Simulation summary

Crystal  System  Theory  Remark  Result
amorphous indium-gallium oxide (1:1 In:Ga)  108 O atoms, defect-free, melt-quenched sample 2  r2SCAN with semicore states  such values missed their lab check; a learned potential made the glass  mean absolute C_Q(¹⁷O) (all sites) 4.03 MHz; mean absolute ¹⁷O quadrupolar coupling constant C_Q over the 64 sites coordinated by 3 metal atoms 4.99 MHz; mean absolute ¹⁷O quadrupolar coupling constant C_Q over the 44 sites coordinated by 4 metal atoms 2.65 MHz
amorphous In-Ga-Zn oxide (In:Ga:Zn = 2:1:2)  91 O atoms, defect-free, quenched sample 4  HSE06 on r2SCAN geometries  such values missed their lab check; a learned potential made the glass  mean absolute C_Q(¹⁷O) (all sites) 3.53 MHz; mean absolute ¹⁷O quadrupolar coupling constant C_Q over the 33 sites coordinated by 3 metal atoms 4.94 MHz; mean absolute ¹⁷O quadrupolar coupling constant C_Q over the 57 sites coordinated by 4 metal atoms 2.75 MHz